Computed values

Formula & Symmetry & Method & Result \\
\hline
Ra2PbO4 & I4/mmm, tetragonal & r2SCAN meta-GGA & average Ra Bader charge 1.60 e; average Pb Bader charge 2.05 e; average O Bader charge -1.31 e \\
Cs4CdNi3F12 & R-3m, rhombohedral & r2SCAN+U & number of electrons in occupied 5p states per Cs atom 6.0; barycentre of the filled part of the Cs 5p band referenced to the valence band edge Ev -5.30 eV; number of electrons in occupied 4d states per Cd atom 10; barycentre of the filled part of the Cd 4d band referenced to the valence band edge Ev -5.75 eV; number of electrons in occupied 3d states per Ni atom 8.2; barycentre of the filled part of the Ni 3d band referenced to the valence band edge Ev -1.61 eV \\